DFT results

Formula & System & Method & Remark & IP_ad [eV] \\
\hline
gaseous WCl4(OiPr)2 & name: tetrachlorodiisopropoxotungsten & ωB97M-V//ωB97X-D3(BJ) & not checked against measurements; the ion is at best metastable & 9.20 \\